We ran PBE+D3(BJ) on PtSSe (P21/m) and found that its volume is 18.5 Å³/atom.
We ran DFT-PBEsol on a substitutional tin impurity at the aluminum site (6-fold site) in ScAl3O6 (scandium aluminum oxide) (P-3m1) (8.33% Sn doping) and found that its lattice constant a is 3.159 Å, its lattice constant c is 11.58 Å, its mean distance from the doped site to its 6 nearest neighbours is 2.238 Å and its change in volume per atom is 2.852 %.
When a chalcopyrite copper indium diselenide(110) slab (I-42d) (4.1-Å-thick slab) is calculated with DFT (LDA) (remark: doubtful: it includes the strain energy of another functional's geometry), the surface energy is 0.51 J/m2.
When a neutral vacancy on the silicon sublattice (site 4 of 4) in SnSi4C5 (Cm) (supercell of 30 atoms) is calculated with revPBE+D3(BJ), the computed widest gap near the Fermi level is 0.588 eV and the computed gap between filled and empty levels is 0.000 eV.